{"formula": "Sc3TiN4", "sg": "Cmmm", "xc": "r²SCAN", "K_0 [GPa]": 234}
{"formula": "RbLa7Cu16O32", "sg": "P2", "xc": "r2SCAN+U", "K_0 [GPa]": 145}
{"formula": "ordered Rh3Ge0.5Si0.5As", "sg": "Amm2", "xc": "GGA-PBEsol", "K_0 [GPa]": 191}
{"formula": "Li2Ni2B", "sg": "Immm", "xc": "r²SCAN", "K_0 [GPa]": 87}
{"formula": "BiMg4Se2I", "sg": "I-4", "xc": "r²SCAN", "K_0 [GPa]": 36}
{"formula": "RbBaBiF6", "sg": "Cc", "xc": "r2SCAN+U", "K_0 [GPa]": 44}
{"formula": "Ga9Ge2SiBiAs5", "sg": "Cm", "xc": "r²SCAN", "K_0 [GPa]": 62}
{"formula": "Zr25Pd3Ge12", "sg": "P-31m", "xc": "r²SCAN", "K_0 [GPa]": 128}
{"formula": "NiV2O6", "sg": "P2/m", "xc": "r2SCAN+U", "K_0 [GPa]": 56}
{"formula": "Hf4PdAu", "sg": "Cmmm", "xc": "r²SCAN", "K_0 [GPa]": 143}
{"formula": "LuNiSn", "sg": "Pnma", "xc": "r²SCAN", "K_0 [GPa]": 105}
{"formula": "Zr3PS4", "sg": "R-3m", "xc": "r²SCAN", "K_0 [GPa]": 32}